Si(111) terminated with 1 ML Cl (one per top Si atom) and carrying an extra 3.5 Cl/nm², 1.15 nm² cell / r2SCAN+rVV10 (remark: a rebuilt layer, which a real surface needn't reach; from a provisional projection) / mean ICOHP per Cl–Si bond, added Cl with 1 Si neighbours: -6.91 eV / mean Cl-Si bond order (ICOBI) for added Cl bonded to 1 Si: 0.85
α-SiO₂(0001) (quartz, bare siloxane termination + 3.5 adsorbed HCl per nm²), 1.44 nm² cell / r2SCAN+rVV10 (remark: a rebuilt layer, which a real surface needn't reach; from a provisional projection) / mean ICOHP per Cl–Si bond, added Cl with 1 Si neighbours: -7.81 eV / mean Cl-Si bond order (ICOBI) for added Cl bonded to 1 Si: 0.86